Computed values

According to PBE+U, RbGdSiS4 (P21) has a magnetic moment per atom of 1.00 μB per atom.

According to DFT-PBE, CdZnSeTe (Pmm2) (-1.6% (100) biaxial strain) has a lattice parameter a of 4.400 angstrom, a lattice parameter b of 4.317 angstrom, a c lattice constant of 6.118 angstrom, a mass per unit volume of 5.492 g cm⁻³, a mean nearest-neighbour (NN) spacing of 2.599 angstrom and a minimum first-shell distance around Zn of 2.543 angstrom.

At the DFT-PBEsol level, ScTi6Nb (P-6m2) (+3% shear deformation between [1-100] and [0001]) shows a mean nearest-neighbour (NN) spacing of 2.842 angstrom, a minimum first-shell distance around Sc of 2.885 angstrom and a longest Sc bond length in the first coordination shell of 2.960 angstrom.

According to DFT-PBEsol, fluorite-type CoSi2 (Fm-3m) has a lowest zone-center optical phonon frequency (negative if imaginary) of 341.2 cm^-1.